Computed values

We ran Hartree-Fock on Bi₃SbSe₂Te₄ [No. 6] and found that its median optical transition energy is 7.059 eV. We ran r2SCAN on GaAuSTe [No. 9] and found that its polycrystalline transverse sound velocity is 1.468 km s⁻¹ and its ΘD (elastic) is 163.7 K. In the lab, SnS (Pnma) shows a formation enthalpy of -24 kcal/mol (298 K). We ran PET-OMat-S (machine-learned potential) on beta-SnS [No. 63] (remark: doubtful: it includes the strain energy of another functional's geometry) and found that its enthalpy of formation is -0.44 eV/atom. We ran r2SCAN on Sn₃Ca₈GeP₈ [No. 1] (remark: doubtful: it includes the strain energy of another functional's geometry) and found that its enthalpy of formation is -0.95 eV/atom. When Ru₃Ge [No. 225] (on the lattice of Fe3Ge) is calculated with PBEsol, the total magnetic moment per atom is 0.00 Bohr magnetons per atom. We ran PBEsol on Sn₂Zr₅C₃ [No. 166] and found that its electronic DOS in a window of about ±0.2 eV centered on the Fermi energy is 0.285 states/eV per atom. When MoAl₂O₆ [No. 162] is calculated with r2SCAN, the mh* (harmonic average over directions) is 0.792 m_0. We ran PBEsol on YScTa2O8 [I-4] (on the lattice of YLuTa2O8) and found that its calculated band gap is 3.81 eV.